{"formula": "hydroxylated bixbyite In2O3(111), with 3.4 bridging OH per nm²", "case": "surface In atom (bonded to 5 O, and to O of the adsorbate; 1.4 Å below the adsorbate-free surface's top heavy atom; one of 2 alike) beside the adsorbed product of the step OH* + EtOH → OEt* + H2O, coverage 0.56 per nm²", "xc": "r2SCAN+rVV10", "remark": "the product may have lower forms", "minimum bond distance r_min(In–O) [Å]": 2.16, "largest bonded In–O distance [Å]": 2.29, "surface–adsorbate In–O bond length [Å]": 2.28}
{"formula": "amorphous Al2O3 on bixbyite In2O3(001)", "case": "In atom (bonded to 4 O at 2.15 to 2.27 Å and 1 In at 2.82 Å; 2.2 Å from the defect's centre; 1.3 Å into the bixbyite In2O3 from the interface) at an O vacancy (charge 0; 0.1 Å into the amorphous Al2O3 from the interface) in a stack", "xc": "r2SCAN ΔSCF on HSE06 geometries", "remark": "atoms' shifts narrowly missed their lab check; one small model of the interface; includes a wider rearrangement of the stack", "core-level In 3d binding-energy shift (relative to the mean line inside the bixbyite In2O3 without the defect) [eV]": -0.08}